Computed values

We ran optPBE-vdW on Ba$_4$N$_4$ClF (space group C2) (remark: doubtful: it includes the strain energy of another functional's geometry) and found that its ΔH$_{mix}$ relative to Ba$_2$N$_2$F (C2/c) and Ba$_2$N$_2$Cl (C2/c) is 20.66 meV atom⁻¹.